With PET-OMat-S (machine-learned potential), we obtain for a neutral Pb vacancy in MgPb2SnSe4 (P-1) (32-atom cell, from the pure elements) a defect formation energy of 1.14 eV.
With r²SCAN+D4, we obtain for neutral antisite S on the As sublattice in AgCu$_{2}$AsS$_{4}$ (#121) (40-site supercell, all Δμ = 0 relative to the elemental phases) a defect formation energy of 2.16 eV.
Calculations on a neutral Zr interstitial in Zr$_{2}$C (#164) (carbon-rich, 27 atoms/cell) with r2SCAN yield a defect formation energy of 6.19 eV.
Calculations on a neutral Sc vacancy (site 2 of 3) in Sc$_{5}$Ru$_{4}$Ga (#123) (40-site supercell, all Δμ = 0 relative to the elemental phases) with r²SCAN+rVV10 yield a defect formation energy of 5.36 eV.
With PBEsol, we obtain for a neutral Yb vacancy in YbPd2Si2 (I4/mmm) (25-atom cell, from the pure elements) a defect formation energy of 3.90 eV.
With SevenNet-l3i5 (machine-learned potential), we obtain for a neutral Ta vacancy (6-fold site) in Ta$_{5}$MoN$_{6}$ (#157) (36-site supercell, all Δμ = 0 relative to the elemental phases) a defect formation energy of 3.79 eV.
Calculations on neutral antisite B on the Pd sublattice in MgRh$_{2}$PdB (#123) (30-site supercell, all Δμ = 0 relative to the elemental phases) with PET-OMat-S (machine-learned potential) yield a defect formation energy of 0.62 eV.
With PBEsol, we obtain for neutral antisite Se on the Ni sublattice (4-fold site) in PdNi$_{5}$Se$_{8}$ (#119) (28-site supercell, all Δμ = 0 relative to the elemental phases) a defect formation energy of 1.66 eV.